Computed values

crystal & space group & functional & electron effective mass [m_e] \\
\hline
CaSO$_{2}$ & Aea2 & GGA-PBEsol & 2.79 \\
AuLa$_{2}$LiO$_{2}$Se$_{2}$ & P$\bar{4}$m2 & TM & 0.28 \\
WK$_{2}$O$_{4}$ & Fd$\bar{3}$m & GGA-PBEsol & 0.56 \\
SnZrCl6 & R-3 & GGA-PBEsol & 0.63 \\